Simulation summary

compound; system; method; remark; bond length Mo-O [Å]; shortest bond length Mo-Mo [Å]; longest bond length Mo-Mo [Å]; bond length Mo-O (to the adsorbate) [Å]
(110) surface of molybdenum with a 2×1 superstructure of oxygen in threefold hollows at half-monolayer coverage; "surface Mo atom (bonded to O and 10 Mo, and to O of the adsorbate; 1.1 Å below the adsorbate-free surface's top heavy atom; one of 2 alike) beside intact adsorbed MoO2Cl2, coverage 0.89 per nm²"; r²SCAN+rVV10; partly dissociated, with a bond stretched by over 18%; 2.07; 2.59; 3.28; 2.20